When one O2 molecule on free-standing monolayer 1H-MoS2 with a vacancy of one Mo and three of its S neighbours (cut from the upper face) is calculated with RPBE-D3(0) on r2SCAN+rVV10 geometries (remark: r2SCAN+rVV10 missed its lab check on the few such cases measured; the defect has reconstructed, with an atom moved to another site; the molecule can also react with the sheet), the physisorption adsorption energy at the upper-surface minimum, negative if favorable is -0.129 eV.

We ran ωB97M-V//r2SCAN+rVV10 on the reaction GaCl(g) → GaCl* (adsorption of a growth species) on bare GaAs(110) (periodic surface cell, 1.35 nm²) (remark: not checked against measurements) and found that its reaction energy for adsorption (negative if exothermic) is -0.77 eV.

When an adsorbed P atom on the Ru(10-10) surface (1.4 P/nm², most stable site) is calculated with rev-vdW-DF2 (remark: this method missed its lab check on pure metals), the binding energy of P to the surface with respect to gaseous PH3 minus 3/2 H2 (negative when exothermic) is -2.66 eV.

We ran r2SCAN+rVV10 on rescaled rev-vdW-DF2 geometries on an adsorbed Cl atom on the Ta(110) surface (1.6 Cl/nm², most stable site) (remark: the same calculation in rev-vdW-DF2 missed its lab check on pure metals) and found that its chemisorption energy of Cl relative to HCl(g) − ½ H2(g), negative if exothermic is -2.73 eV.

When an adsorbed N atom on the Cu(110) surface (1.8 N/nm², most stable site) is calculated with RPBE on rescaled rev-vdW-DF2 geometries (remark: the same calculation in rev-vdW-DF2 missed its lab check on pure metals), the binding energy of N to the surface with respect to gaseous NH3 minus 3/2 H2 (negative when exothermic) is 2.23 eV.

When atomic Cl on the Al-terminated NiAl(100) surface (1.5 Cl atoms/nm², most stable site) is calculated with BEEF-vdW on rescaled rev-vdW-DF2 geometries (remark: the same calculation in rev-vdW-DF2 missed its lab check on pure metals; the clean slab may be magnetic), the chemisorption energy of Cl relative to HCl(g) − ½ H2(g), negative if exothermic is -2.04 eV.

We ran RPBE-D3(0) on r2SCAN+rVV10 geometries on one H2 molecule on free-standing monolayer h-BN with a triangular 16-atom hole (ten B and six N) whose 12 rim atoms are replaced by O (side-asymmetric relaxed defect, upper side defined by convention) (remark: r2SCAN+rVV10 missed its lab check on the few such cases measured) and found that its physisorption adsorption energy at the upper-surface minimum, negative if favorable is -0.069 eV.

We ran rev-vdW-DF2 on an adsorbed Si atom on the W(100) surface (1.2 Si/nm², most stable site) (remark: this method missed its lab check on pure metals) and found that its adsorption energy of Si referenced to solid Si, negative if exothermic is -2.14 eV.

We ran r2SCAN+rVV10 on the reaction GaH(g) → GaH* (adsorption of a growth species) on H-covered InN(0001) surface with (2×2) periodicity and N adatoms (periodic surface cell, 1.30 nm²) (remark: not checked against measurements; a bond of the slab itself opens) and found that its reaction energy for adsorption (negative if exothermic) is -2.70 eV.

When the reaction GaCH3(g) → GaCH3* (adsorption of a growth species) on H-precovered AlN(000-1) (H coverage of 3/4 monolayer, surface supercell of 1.00 nm²) is calculated with r2SCAN+rVV10 (remark: not checked against measurements), the reaction energy for adsorption (negative if exothermic) is -1.29 eV.

We ran r2SCAN+rVV10 on the reaction InCH3(g) → InCH3* (adsorption of a growth species) on H-precovered GaN(000-1) (H coverage of 3/4 monolayer, surface supercell of 1.05 nm²) (remark: not checked against measurements) and found that its reaction energy for adsorption (negative if exothermic) is -1.29 eV.

When the reaction GaCl(g) → GaCl* (adsorption of a growth species) on clean AlSb(110) (1.61 nm² cell) is calculated with RPBE//r2SCAN+rVV10 (remark: not checked against measurements), the reaction energy for adsorption (negative if exothermic) is -0.84 eV.

When atomic B on the Al/Co-terminated CoAl(110) surface (1.5 B atoms/nm², most stable site) is calculated with rev-vdW-DF2 (remark: this method missed its lab check on pure metals), the binding energy of B to the surface with respect to gaseous BH3 minus 3/2 H2 (negative when exothermic) is -0.97 eV.

We ran r2SCAN+rVV10 on rescaled rev-vdW-DF2 geometries on an adsorbed F atom on the Nb(110) surface (1.6 F/nm², most stable site) (remark: the same calculation in rev-vdW-DF2 missed its lab check on pure metals) and found that its chemisorption energy of F relative to HF(g) − ½ H2(g), negative if exothermic is -2.33 eV.